r2SCAN meta-GGA gives C trapped at a vacancy of Al in AuAl2 [Fm-3m] (C next to 4 Al and 1 Au, host Au displaced off the lattice sites) a shortest C-Al distance of 2.09 Å, a shortest C-Au distance of 2.33 Å, a distance of C from the nearest ideal Au site (a vacated one) of 0.79 Å and a distance of C from the nearest vacated Al site of 3.1 Å.
r2SCAN meta-GGA predicts that interstitial C at the (211) twin boundary in θ-CuAl2 (2.71 at/nm² of solute) (remark: may include another fault beside the boundary; the solute changed the boundary's structure) has a shortest C-Al distance of 2.03 Å, a Bader charge of the C solute of -3.32 e and an expansion normal to the boundary, relative to the clean one of 0.02 Å.